SevenNet-0 (machine-learned potential) predicts that orthorhombic CaScInO4 [Cmc21] has an energy of mixing from CaSc2O4 and CaIn2O4 in the Cmcm structure of 10.6 meV/atom.
PBE0-1/3 predicts that Ca2ScIn3O8 [Cm] has an energy of mixing from CaSc2O4 and CaIn2O4 in the Cmcm structure of 7.550 meV/atom.